DFT results

Calculations on randomly placed Mo atoms on Hf sites in HfN [Fm-3m] (2.9 per 100 lattice sites, or 6% of the Hf sites) with PBEsol yield an electronic density of states at the Fermi energy, N(EF) of 0.29 states/(eV atom).
With r2SCAN on PBEsol geometries, we obtain for randomly placed Si atoms on Nb sites in NbSi2 [P6222] (3.2 per 100 lattice sites, or 10% of the Nb sites) (remark: many defects may have changed form on relaxing) an electronic density of states at the Fermi energy, N(EF) of 0.31 states/(eV atom).
With PBEsol on rescaled r2SCAN geometries, we obtain for a free-standing 1.24 nm thick (111) film of Cu [Fm-3m] (6 atomic layers, with 9 O atoms/nm² adsorbed in an ordered layer on the top face) (remark: functionals differ widely on its moments) a Fermi-level DOS normalized per conductor atom of 0.361 states/(eV atom).
Calculations on a free-standing (111) nanofilm (thickness 0.23 nm) of cubic Al [Fm-3m] (thickness of 1 atomic plane) with PBEsol on rescaled r2SCAN geometries yield an electronic density of states at the Fermi energy, N(EF) of 0.623 states/(eV atom).
Calculations on randomly distributed Ti vacancies in orthorhombic TiSi2 [Fddd] (c = 6.2/100 per lattice site, or 19% relative to Ti sites only) with LDA on PBEsol geometries yield an electronic density of states at the Fermi energy, N(EF) of 0.44 states/(eV atom).
With PBEsol on rescaled r2SCAN geometries, we obtain for a free-standing 3.04 nm thick (110) film of NiAl [Pm-3m] (15 atomic layers, with 8.6 O atoms/nm² adsorbed in an ordered layer on the top face) a Fermi-level DOS normalized per conductor atom of 0.421 states/(eV atom).
With PBEsol, we obtain for randomly placed Al atoms on Cu sites in CuAl2 [I4/mcm] (2.9 per 100 lattice sites, or 9% of the Cu sites) an electronic density of states at the Fermi energy, N(EF) of 0.32 states/(eV atom).
With r2SCAN on PBEsol geometries, we obtain for randomly placed H atoms on N sites in ZrN [Fm-3m] (12.0 per 100 lattice sites, or 24% of the N sites) an electronic density of states at the Fermi energy, N(EF) of 0.32 states/(eV atom).
With r²SCAN, we obtain for an unsupported Ø 0.96 nm nanowire with [0001] axial orientation, made of hexagonal Pd2Si [P-62m] (18 atoms per unit cell, composition Pd12Si6) an electronic density of states at the Fermi energy, N(EF) of 0.374 states/(eV atom).
With r²SCAN, we obtain for a free-standing 0.57 nm diameter [100] nanowire of Ag [Fm-3m] (6 atoms per repeat) an electronic density of states at the Fermi energy, N(EF) of 0.251 states/(eV atom).
With PBEsol on rescaled r2SCAN geometries, we obtain for an unsupported Ø 1.52 nm nanowire with [110] axial orientation, made of cubic AlRu [Pm-3m] (58 atoms per unit cell, composition Al29Ru29) (remark: functionals differ widely on its moments) an electronic density of states at the Fermi energy, N(EF) of 0.859 states/(eV atom).
With RPBE on rescaled r2SCAN geometries, we obtain for a free-standing (111) nanofilm (thickness 3.1 nm) of cubic Au [Fm-3m] (13 ML thick) an electronic density of states at the Fermi energy, N(EF) of 0.303 states/(eV atom).